First-principles data

| formula | space group | case | theory | remark | substitutional energy [eV] |
|---|---|---|---|---|---|
| TaNb3Mo | P-1 | point defect Bi_Ta, 1 of 6 replaced | BEEF-vdW | doubtful: it includes the strain energy of another functional's geometry | 1.03 |
| Mo2Co2Ni3Si8 | R3m | point defect Ge_Si (site 6 of 8), 1 of 24 replaced | PET-OMAD-S (machine-learned potential) | - | 0.30 |